First-principles data

Task: estimate the PET-MAD-S 1.6 (machine-learned potential) result for CuAg3Br4 (space group P-43m).
Answer: atomic volume 28.2 Å³/atom